HISS predicts that an As dangling bond (backed by two Ga and one As) with added OH near the interface of Al2O3 on As-terminated GaAs(001) (1.2 Å into the GaAs from interface 2, the lower As-terminated (001) face of GaAs against Al2O3) (remark: one site in one model; the site was built around H, so may be tight; a lower structure may be missing; the passivant doesn't stay bonded at the defect; the defect moves or rebonds away from this site; its depth differs with its charge; not checked against measurements) has a binding energy relative to an isolated OH radical (positive if bound), E_F at the middle of the GaAs gap of 3.88 eV and an OH binding energy (positive = bound), free-radical reference, Fermi level at the bottom of the GaAs conduction band of 4.69 eV.
r2SCAN gives a Si dangling bond (backed by two Si and one Ge, a centre of the Pb family) with added OH near the interface of SiO2 on Si0.5Ge0.5(001) coherently strained to Si (0.9 Å into the Si0.5Ge0.5 from interface 1) (remark: one site in one model; the site was built around H, so may be tight; a lower structure may be missing; includes a wider rearrangement of the stack; not checked against measurements) a binding energy (positive if bound) relative to a free OH radical, charge 0 before and after of 4.93 eV, a binding energy of OH (positive for bound) referenced to the free OH radical, E_F at the valence-band maximum of Si0.5Ge0.5 of 4.93 eV, a binding energy relative to an isolated OH radical (positive if bound), E_F at the middle of the Si0.5Ge0.5 gap of 4.82 eV and an OH binding energy (positive = bound), free-radical reference, Fermi level at the bottom of the Si0.5Ge0.5 conduction band of 4.61 eV.
HSE06 predicts that a regular Si-Si bond with added OH near the interface of SiO2 on Si(001) (model 2) (1.9 Å into the Si from interface 1) (remark: one site in one model; a lower structure may be missing; not checked against measurements) has a binding energy (positive if bound) relative to a free OH radical, charge +1 before and after of 5.67 eV, an energy released on binding a free OH radical, E_F at the VBM of Si of 4.33 eV, an E_b relative to an isolated OH radical (positive if bound), E_F at midgap of Si of 3.77 eV and a binding energy (positive if bound) relative to a free OH radical, Fermi level at the CBM of Si of 3.21 eV.
HISS gives the Si dangling bond backed by Si_2O, with added OH, in the interface region of Al2O3 on a Si(001) substrate (0.6 Å into the Si from interface 1, the upper (001) face of Si against Al2O3) (remark: one site in one model; the site was built around H, so may be tight; a lower structure may be missing; not checked against measurements) a binding energy (positive if bound) relative to a free OH radical, charge 0 before and after of 5.05 eV, an energy released on binding a free OH radical, E_F at the VBM of Si of 4.38 eV, an E_b relative to an isolated OH radical (positive if bound), E_F at midgap of Si of 5.05 eV and a binding energy (positive if bound) relative to a free OH radical, Fermi level at the CBM of Si of 4.93 eV.